First-principles data

Calculations on Nb4B2SnAs(11-20) surface in P-6m2, no. 187 (d_slab = 6.6 Å) with r²SCAN+SOC yield a N(E) within ~0.2 eV of EF of 0.551 states/eV per atom.
Calculations on Pt7AlGe2 in I4/mmm, no. 139 with r2SCAN yield a N(E) within ~0.2 eV of EF of 0.421 states/eV per atom.
With TASK, we obtain for In substituting for Si in wadsleyite (Mg2SiO4) in Imma (1 in 4) a net spin magnetization integrated over the cell of 1 μB and a maximum spin magnetic moment on a single atom of 0.600 μB.
With PBEsol, we obtain for Hg6TeS5 in P1, no. 1 a ρ of 8.361 g/cm3, a nearest-neighbor distance averaged over all atoms of 2.422 Å, a unit-cell parameter a of 4.286 Å, a lattice parameter b of 7.262 Å, a cell parameter along the c axis of 10.35 Å and a mean bond length at the Te site for 4-fold coordination of 2.883 Å.
With SevenNet-0 (machine-learned potential), we obtain for ordered UMo0.5W0.5N4 in I4/mmm, no. 139 a mean atomic volume of 11.1 Å3/atom.
Calculations on NbVCo2Ge2 in Pm, no. 6 with DSH+SOC yield a calculated widest band gap in the vicinity of the Fermi level of 1.128 eV and a calculated E_gap (HOMO-LUMO) of 1.128 eV.
Calculations on a substitutional Re impurity in face-centered cubic palladium (1/27 substitution) with MS-PBEl yield a N(E) within ~0.4 eV of EF of 1.458 states/eV per atom.
With HSE12s, we obtain for a neutral O interstitial in YAuSi in Pnma (24-atom cell) a N(E) within ~0.4 eV of EF of 0.248 states/eV per atom.
Calculations on FePd3Cu(001) surface in Cmcm, no. 63 (d_slab = 3.9 Å) with LDA yield a N(E) within ~0.2 eV of EF of 1.022 states/eV per atom, a spin polarization near the Fermi level of -60.73 % and a maximum spin magnetic moment on a single atom of 3.169 μB.
With LDA, we obtain for the neutral Hf vacancy (3-fold site) in Hf2Ti6C5 in Cm, no. 8 (pure-element reservoirs, 26-atom supercell) (remark: doubtful: it includes the strain energy of another functional's geometry) a formation energy of 4.97 eV.
With r2SCAN, we obtain for Sc3NiZn2(110) surface in P4/mmm, no. 123 (d_slab = 9.1 Å) a surface energy per unit area of 1.41 J/m^2.
With HSE06, we obtain for GeSi5 in P2 a calculated widest band gap in the vicinity of the Fermi level of 1.030 eV and a calculated E_gap (HOMO-LUMO) of 1.030 eV.
With PET-OMat-S (machine-learned potential), we obtain for Sn2Ge8S2Te7Se in Pm a Voigt–Reuss–Hill shear modulus of 17.26 GPa, a VRH-averaged elastic modulus E of 43.36 GPa, a highest Gamma-point phonon wavenumber of the calculated cell of 227.5 cm-1, a Voigt-Reuss-Hill Poisson ratio ν_VRH of 0.256, a polycrystalline longitudinal sound velocity of 3.065 km/s and a transverse acoustic velocity vT in polycrystalline form of 1.755 km/s.
Calculations on PtNiAgAl3 in P3m1, no. 156 with r2SCAN yield a mean atomic volume of 14.6 Å3/atom.
Calculations on the (100) surface of Pb5SSe3Te in I4mm (8.7 Å film) with HSE06 yield an electron affinity (EA) of 3.41 eV.
Calculations on K4AgAuBr10 in P4mm, no. 99 with HSE06 yield a ρ of 3.813 g/cm3, a nearest-neighbor distance averaged over all atoms of 2.826 Å, a unit-cell parameter a of 7.868 Å, a cell parameter along the c axis of 8.865 Å, a mean bond length at the Ag site for 4-fold coordination of 2.513 Å and a mean bond length at the Au site for 4-fold coordination of 2.464 Å.
With r2SCAN, we obtain for Y-site La (3-fold site) in Y2PTe in R3m, no. 160 (1/14 substitution) a unit-cell parameter a of 4.100 Å, a cell parameter along the c axis of 21.81 Å, a mean distance between the dopant and its 3 nearest neighbours of 2.885 Å and a lattice volume change on a per-atom basis of 1.450 %.
With r2SCAN, we obtain for Ti6MoCu(100) surface in I4/mmm, no. 139 (d_slab = 10.7 Å) a surface energy per unit area of 1.93 J/m^2.
Calculations on Mn substituting for P in Mg2PN3 in Cmc21 (1 in 6) with r2SCAN yield a unit-cell parameter a of 9.731 Å, a lattice parameter b of 5.662 Å, a cell parameter along the c axis of 4.744 Å, a mean distance between the dopant and its 4 nearest neighbours of 1.770 Å and a lattice volume change on a per-atom basis of 1.610 %.
Calculations on SrCa3Zn(010) surface in Cm, no. 8 (d_slab = 8.2 Å) with AM05 yield a work function φ of 1.28 eV.
Calculations on CoPt2Cu2 in R-3m with MACE-MPA-0 (machine-learned potential) yield a bulk modulus K of 200 GPa.
Calculations on S substituting for O (next to 2 H and 1 Se) in CaH4SeO6 in C2/c (1 in 12) with TASK yield a photon energy at which the absorption coefficient reaches 10 μm⁻¹ of 5.960 eV, an optical reflectance for 589 nm light of 6.098 %, a real refractive index (589 nm) of 1.656, an extinction coefficient at 589 nm of 0.000, a real refractive index (193 nm) of 2.111 and an extinction coefficient at 193 nm of 0.340.
Calculations on CaCo4In6 in I-42m, no. 121 with r2SCAN yield a magnetization M of 0.52 μ_B/atom.
With r2SCAN, we obtain for a neutral Al-on-Rh antisite (site 1 of 2) in Ti6Rh7Al16 in Fm-3m (29-atom cell) a N(E) within ~0.4 eV of EF of 0.349 states/eV per atom.
With TPSS, we obtain for CoPd3Zr2Si4 in C222, no. 21 a calculated E_gap of 0.00 eV.
With r2SCAN, we obtain for S-site O (site 3 of 4) in ordered TaW0.5Mo0.5S4 in Imm2, no. 44 (1/16 substitution) (remark: doubtful: it includes the strain energy of another functional's geometry) an energy of substitution of -2.13 eV.
Calculations on MgZr3N in Pmmm, no. 47 with MS0 yield a N(E) within ~0.4 eV of EF of 0.589 states/eV per atom.
Calculations on the (100) surface of In6P5As in C2 (18.8 Å film) with HISS yield a calculated E_gap of 1.83 eV.
With r²SCAN+D3(BJ), we obtain for Zr-site Sc (site 1 of 2) in ordered Hf0.25Zr0.5Ti0.25Se2 in P3m1, no. 156 (1/8 substitution) a calculated E_gap (HOMO-LUMO) of 0.000 eV.
With HSEsol, we obtain for the (001) facet of Se (elemental selenium) in Cmcm, no. 63 (d_slab = 11.3 Å) a work function φ of 4.89 eV. In the lab, Se (grey, P3121) shows a work function of 5.9 eV.
Calculations on Te-site Sb (next to 1 Cd and 3 Zn) in ordered Cd0.125Zn0.875S0.75Te0.25 in Cm, no. 8 (1/4 substitution) with HSE06 (remark: doubtful) yield a net spin magnetization integrated over the cell of 0.000 μB and a maximum spin magnetic moment on a single atom of 0.000 μB.
With PBEsol, we obtain for La3YTe4O4 in C2, no. 5 a ΔEf of -2.41 eV atom⁻¹.